Within HSE06 on r²SCAN geometries, an O atom (bonded to 1 In and 2 Ga; to 2 In and 2 Ga without the defect; 3.16 Å from the defect) at an O vacancy holding two H (charge 0; as two H on metals; the missing O was bonded to 3 Ga; nearest metals Ga at 1.6 Å, Ga at 2.1 Å, Ga at 2.8 Å, Ga at 2.9 Å and Zn at 3.3 Å) in amorphous phase of InGaZnO4 (3 K/ps quench) (remark: such values missed their lab check; a learned potential made the glass; includes a lasting rearrangement of the glass) is found to have a nuclear quadrupole coupling constant C_Q of ¹⁷O of 3.89 MHz.